DFT results

At the PBEsol level, polar o-Hf₀.₅Zr₀.₅O₂ with 6.25% of the cations replaced by Sc and 1.56% of the O sites left vacant as compensation (stress-free, one quasi-random Hf15Zr15Sc2O63 cell, uniform polarization reversal with oxygen crossing the cation planes, through Pbcm) (remark: the same calculation in r2SCAN+rVV10 missed its lab check; real films switch at far lower fields) shows an ideal coercive field from the steepest point of the switching energy profile, forward of 17.2 MV/cm and an Ec,int from the path's maximum slope, backward direction of 16.7 MV/cm.

According to r2SCAN+rVV10, a surface W atom (bonded to H and 10 W, and to Br of the adsorbate; 0.1 Å above the adsorbate-free surface's top heavy atom) beside reacted HBr (split into Br (on W) and H (on W)) on clean W(110) surface (coverage 0.88 per nm²) (remark: other products may be lower) has a d(W–H) of 2.05 Å, a shortest W–W bond of 2.69 Å, a maximum W–W bond length of 3.20 Å and a W–Br bond length to the adsorbate of 2.65 Å.